1. Si2SeS3 in No. 5: SevenNet-l3i5+D3(BJ) (machine-learned potential) B0 28 GPa
2. SnSi7Ge8 in F-43m: r²SCAN B0 79 GPa
3. ZrHfNiCo3Si4 in No. 3: MACE-MPA-0 (machine-learned potential) B0 181 GPa
4. MgZn4CdO6 in P3m1: MACE-MPA-0 (machine-learned potential) B0 116 GPa